First-principles data

LDA run on TaWV2S8 (space group P3m1) finished: magnetic moment per atom = 0.10 μB per atom
r²SCAN run on Fe2PtPdNi2 (space group P4/mmm) finished: polycrystalline shear wave velocity = 2.464 km/s, Debye temperature from elastic wave velocities = 352.9 K
HSE run on orthorhombic Mo3SiC (space group Cmcm, orthorhombic), constrained to the Ta3SiC lattice finished: density of electronic states g(E) within roughly 0.2 eV on either side of the Fermi level = 0.525 states/eV per atom
r²SCAN run on Mn5Ni (space group Amm2) finished: maximum first-shell bond length around manganese = 2.503 Å
MACE-MPA-0 (machine-learned potential) run on tetragonal Sr6AgIn (space group I4/mmm, tetragonal) finished: mean atomic volume = 43.5 Å³/atom
LDA run on trigonal AuGe4 (space group P3121, trigonal) finished: density of electronic states g(E) within roughly 0.4 eV on either side of the Fermi level = 0.440 states/eV per atom
GGA-PBEsol run on SnSe (space group I4/m), +1.6% biaxial strain in the (001) plane finished: hole eff. mass (directional harmonic avg.) = 0.468 m_0, strain energy = 1.307 meV atom⁻¹, ⟨σ∥⟩ (tension positive) = 0.424 GPa; vs measured: unstrained SnSe (orthorhombic, distorted NaCl, Pnma): hole mass 0.15 m_e
r²SCAN run on hexagonal NiAuAg3In (space group P-6m2, hexagonal) finished: mean atomic volume = 17.0 Å³/atom
HSE run on rhombohedral LaCrH6 (space group R-3m, rhombohedral) (remark: not the ground state) finished: elastic constant C33 = 71.91 GPa, elastic constant C44 = 30.26 GPa, largest atomic spin magnetic moment = 2.227 μB, ν (Hill average) = 0.242, longitudinal sound velocity vl (polycrystalline) = 5.052 km/s, polycrystalline shear wave velocity = 2.948 km/s
HSE03 run on SnSiO4 (space group Cc) finished: calculated VBM–CBM gap = 4.59 eV
rev-vdW-DF2 run on orthorhombic C2N2Te2 (space group P212121, orthorhombic), at a pressure of 1 GPa (remark: doubtful) finished: hole eff. mass (directional harmonic avg.) = 2.303 m_0
GGA-PBEsol run on tetragonal Ta3Nb4Fe (space group P4/mmm, tetragonal), magnetic moments reversed on every other (001) plane (remark: doubtful: differences from other cells or methods may come from unequal k-meshes, smearings or other settings) finished: cell parameter a = 3.211 Å, unit cell dimension c = 12.91 Å, calculated density = 12.10 g cm⁻³, average nearest-neighbor distance = 2.764 Å